Calculated properties

| Crystal | System | Theory | Remark | Result |
|---|---|---|---|---|
| amorphous gallium-zinc oxide (1:1 Ga:Zn) | O atom (neighbours Ga at 1.79 Å (which has 4 O), Ga at 1.80 Å (4 O)), no defects, quench no. 8, restructured to lower energy, spectral broadening 1 eV, energy calibration based on the experimental peak position of ZnO | LAK with a full core hole on r²SCAN geometries | not checked against measurements; a learned potential made the glass | O K-edge σ_abs at peak 1 of 6 0.70 Mb; O K-edge XAS peak cross-section (peak 2 of 6) 0.78 Mb; O K-edge NEXAFS cross section at the 3rd of 6 maxima 0.85 Mb; O K-edge XAS intensity at the top of peak 4 of 6 (as a cross section) 0.74 Mb; O K-edge XAS intensity at the top of peak 5 of 6 (as a cross section) 0.39 Mb; O K-edge XAS intensity at the top of peak 6 of 6 (as a cross section) 0.42 Mb |
| amorphous gallium-zinc oxide (1:5 Ga:Zn) | O atom (bonded to 1 Ga and 2 Zn; to 1 Ga and 3 Zn without the defect; 2.61 Å from the defect) at an O vacancy holding one H (charge -1; as H on metal; the missing O was bonded to 1 Ga and 3 Zn; nearest metals Zn at 1.6 Å, Zn at 2.2 Å, Zn at 2.2 Å, Ga at 2.3 Å and Zn at 3.3 Å) | r²SCAN | such values missed their lab check; a learned potential made the glass; it may ionize in a larger cell; metals trap two of the electrons, and in HSE06 such forms are almost never as stable as charge +1 | ¹⁷O NMR quadrupolar coupling parameter C_Q 5.67 MHz; asymmetry η_Q of the quadrupole coupling tensor 0.51 |
| initially clean monoclinic WO3(001) with 5.5 O per nm² each replaced by 2 F | reaction O(surface) + F2(g) → 2 F(surface) + 1/2 O2(g), 1.08 nm^2 surface supercell | rev-vdW-DF2//r²SCAN+rVV10 | not checked against measurements; a rebuilt layer, which a real surface needn't reach | average ΔE of reaction over the coverage range from zero to the present coverage -3.56 eV |
| reactant complex of the gas-phase abstraction Co(acac)2 + O → Co(CH3C(O)CHC(CH2)O)(acac) + OH | sextet; acac: acetylacetonate | PW6B95-D3(BJ)//ωB97X-D3(BJ) | not checked against measurements | enthalpy relative to the separated reactants at 298 K -100.4 kJ/mol |